{"formula": "CaMnF₆", "sg": "R-3", "case": "start: r²SCAN", "xc": "spin-polarised G0W0 from r2SCAN (with r2SCAN+U's spin-orbit coupling added)", "spin–orbit-corrected G₀W₀(r²SCAN) bandgap [eV]": 6.93, "conduction band edge spin splitting (r2SCAN+G0W0 with SOC) [eV]": 0.04, "onset of unoccupied d states measured from the conduction band bottom (G0W0+SOC, r2SCAN starting point) [eV]": 0.00}